formula, case, method, remark, vertical trap level ET − EV(a-Al2O3) for charge +2 → +1 [eV], relaxation energy after the vertical transition from charge +2 to +1 [eV], ΔQ (+2/+1) [amu^½ Å]
V_O near the a-Al2O3/a-SiO2 interface, "at a depth of 0.5 Å in amorphous SiO2 from interface 1, with 1 Al and 1 Si nearest neighbors", HSE06 hybrid DFT, one site in one model; a metastable level; this method missed its lab check; includes rebonding, 5.09, 2.40, 7.7